Computed values

Task: estimate the r2SCAN meta-GGA result for a (100) slab of orthorhombic Li2RuSnO6 (lithium ruthenium tin oxide) [Pnn2] (9.8 Å thick layer).
Answer: IP 6.20 eV

Task: estimate the BEEF-vdW result for triclinic Ti-Ta-Nb compound Ti2Ta4Nb [P-1].
Answer: DOS within ~0.4 eV of EF 1.430 states/eV per atom

Q: What does DFT (PBEsol) give for a substitutional zinc impurity at the copper site (Zn_Cu) in tetragonal HgCuAgGeS4 [I-4] (1 out of 4)?
A: The substitution energy is -0.18 eV.

Task: estimate the r2SCAN meta-GGA result for a neutral platinum vacancy (V_Pt) (5-fold site) in tetragonal Ba-Pt-Au-Ga compound Ba2Pt3AuGa4 [P-4m2] (periodic cell with 30 atoms).
Answer: average nearest-neighbor outward relaxation at the defect site 0.346 Å and maximum host-atom displacement Δr_max 0.361 Å

Task: estimate the HSE06 hybrid DFT result for a neutral ruthenium vacancy (V_Ru) (site 2 of 2) in tetragonal Ru-Ni-Cu-Al compound Ru2Ni3CuAl6 [P4mm] (48-atom supercell, referenced to the pure elements) (remark: doubtful: it includes the strain energy of another functional's geometry).
Answer: formation energy E_f 1.80 eV

Task: estimate the r2SCAN+D3(BJ)-ATM result for a neutral bismuth vacancy (V_Bi) (5-fold site) in tetragonal Hf-Ga-Bi compound Hf2GaBi3 [P-4m2] (periodic cell with 24 atoms).
Answer: DOS within ~0.4 eV of EF 0.446 states/eV per atom

Q: What does SevenNet-l3i5 (machine-learned potential) give for orthorhombic Ti3AlO (titanium aluminum oxide) [Cmcm]?
A: The K0 is 136 GPa.

Q: What does r2SCAN meta-GGA give for a neutral tantalum vacancy (V_Ta) in monoclinic FeTa2S6 (iron tantalum sulfide) [C2/m] (27-atom supercell, referenced to the pure elements) (remark: doubtful: it includes the strain energy of another functional's geometry)?
A: The formation energy E_f is 6.24 eV.

Task: estimate the BLYP result for a neutral As vacancy (site 2 of 2) in Ga5N2PAs2 [Cm] (30-atom cell) (remark: doubtful: the moment doesn't fit the electron count, so bands are partly filled on this k-mesh).
Answer: net μ_spin per cell 0.755 Bohr magnetons and maximum site-projected spin moment 0.225 Bohr magnetons

Q: What does MS0 give for a substitutional platinum impurity at the boron site (Pt_B) in cubic AgBC4N4 [P-43m] (1 out of 4) (remark: doubtful: it includes the strain energy of another functional's geometry)?
A: The substitution energy is 3.12 eV.

Task: estimate the DFT (PBEsol) result for a neutral silver vacancy (V_Ag) (site 2 of 5) in tetragonal Ag-In-Sn compound Ag12InSn3 [P4/mmm] (32-atom supercell, referenced to the pure elements) (remark: doubtful).
Answer: formation energy E_f 0.67 eV

Task: estimate the PBEsol+SOC result for the (100) surface of YCo2P2 [P4/nmm] (3.9 Å film).
Answer: E_vac − EF 3.93 eV